amorphous phase of InGaZnO4 (3 K/ps quench), O atom (neighbours Zn at 1.94 Å (which has 4 O), In at 2.07 Å (6 O), In at 2.10 Å (6 O)), pristine, quenched model 3, 1 eV broadening, energies calibrated against the measured ZnO peak by r2SCAN with a full core hole (remark: not checked against measurements; a learned potential made the glass) → X-ray absorption cross-section σ at O K-edge peak 1 of 4 0.90 Mb, peak absorption cross section at the oxygen K edge (2nd peak out of 4) 0.88 Mb, oxygen K-edge X-ray absorption cross section at peak 3 of 4 0.64 Mb, O K-edge NEXAFS peak height (absolute cross section, 4th of 4 peaks) 0.36 Mb